First-principles data

Calculations on W3Mo2N5 (P-6m2) with LDA (remark: doubtful: it includes the strain energy of another functional's geometry) yield a formation energy of -0.85 eV per atom.

With PBE, we obtain for ZnB2CSi (Pmn21) (+2.4% uniaxial strain along [100]) a density of states within about 0.2 eV of the Fermi level of 0.109 states/eV per atom.